Computed values

According to r²SCAN, a (100)-oriented Ca1 Fe1 Mn1 Si2 surface (I-4m2, #119) (5.8 Å thick film) has a DOS within ~0.2 eV of EF of 0.464 states/eV per atom, a spin polarisation of the electronic states near the Fermi level of -0.47 % and a maximum local spin moment of 3.446 Bohr magnetons.
At the rMS-RPBEl level, Y3Sc2 (R-3m) shows a DOS within ~0.2 eV of EF of 1.656 states/eV per atom.
At the r²SCAN level, the (010) surface of SrCaGa2 (Amm2) (8.5 Å film) shows a DOS within ~0.2 eV of EF of 0.572 states/eV per atom.
At the r²SCAN level, the (110) surface of LaPt2Ge (Pnma) (7.7 Å film) shows a DOS within ~0.2 eV of EF of 0.450 states/eV per atom.
According to LDA, a (0001)-oriented Al2 Nb2 Ti3 surface (R-3m, #166) (6.7 Å thick film) has a DOS within ~0.2 eV of EF of 1.522 states/eV per atom.
According to v2-sregTM, δ-Pd2Al3 (P-3m1) has a DOS within ~0.2 eV of EF of 0.235 states/eV per atom.
According to BEEF-vdW, ScNi2Ge2 (I4/mmm) has a DOS within ~0.2 eV of EF of 0.739 states/eV per atom.
According to LDA, a (10-10)-oriented Ag1 In2 Sc3 surface (P-3m1, #164) (8.5 Å thick film) has a DOS within ~0.2 eV of EF of 1.113 states/eV per atom.
According to LDA, a (110)-oriented Mn2 Nb1 Zr1 surface (P4/mmm, #123) (4.3 Å thick film) has a DOS within ~0.2 eV of EF of 1.318 states/eV per atom, a spin polarisation of the electronic states near the Fermi level of -38.98 % and a maximum local spin moment of 1.666 Bohr magnetons.
At the rev-vdW-DF2 level, a (100)-oriented Fe2 Ge2 Np1 surface (I4/mmm, #139) (4.0 Å thick film) shows a DOS within ~0.2 eV of EF of 0.896 states/eV per atom, a spin polarisation of the electronic states near the Fermi level of 37.54 % and a maximum local spin moment of 1.605 Bohr magnetons.
At the r²SCAN level, the (001) facet of FeB4 (iron tetraboride) (Pnnm, #58) (6.0 Å thick film) shows a DOS within ~0.2 eV of EF of 0.190 states/eV per atom, a spin polarisation of the electronic states near the Fermi level of -17.46 % and a maximum local spin moment of 1.109 Bohr magnetons.
At the r²SCAN level, a (001)-oriented Ag8 Au1 Pt2 surface (C2/m, #12) (18.3 Å thick film) shows a DOS within ~0.2 eV of EF of 0.293 states/eV per atom.